First-principles data

## Zr3TiTe8 (C2/m)
r2SCAN+D3(BJ) results
lattice constant a: 27.60 Å
lattice constant b: 3.935 Å
lattice constant c: 6.800 Å